Calculated properties

PBE+D3(BJ) gives Nb2Mo2SSe7 in P3m1 an a-axis length of 3.335 Å and a lattice parameter c of 25.08 Å. DFT (PBE) gives tellurium at the selenium position in Cd3S2Se in C2 (1 out of 4) an a-axis length of 7.348 Å, a unit-cell parameter b of 4.130 Å, a lattice parameter c of 9.758 Å, an average distance from the impurity site to the 6 nearest atoms of 3.194 Å and a volume change per atom of 2.342 %.